First-principles data

[PET-OMAD-S (machine-learned potential)] tetragonal Y2Hg2In in P4/mbm: bulk modulus B_0 = 67 GPa
[PBEsol] trigonal Cu2Al3 in P-3m1: volume = 15 A^3/atom